DFT results

Crystal	System	Method	Remark	Base-10 logarithm of the per-site net rate in s⁻¹ at 250 °C, assuming no competing reactions	Base-10 logarithm of the per-site net rate in s⁻¹ at 400 °C, assuming no competing reactions	Base-10 logarithm of the per-site net rate in s⁻¹ at 550 °C, assuming no competing reactions
amorphous SiO2 surface with an OH density of 4.1 nm⁻²	reaction O-[C5H13O2Si]* + MoO2Cl2 → O-MoOCl2(O[C5H13O2Si])* at a full inhibitor layer of trimethoxy(propyl)silane (bound by Si(nPr)(OMe)3 + H* → SiC5H13O2* + CH4O; 2.8 per nm²), less one molecule per cell,, surface cell area 1.45 nm², p = 10 Pa	transition-state theory on r2SCAN+rVV10	not checked against measurements; from a constrained structure, not a true saddle; one patch of a glass that a learned potential made; the product can fall back, so it assumes a further step that takes 1 s; the slab has a lower form; the true top may be higher; with estimated vibrations	-10.9	-11.5	-11.9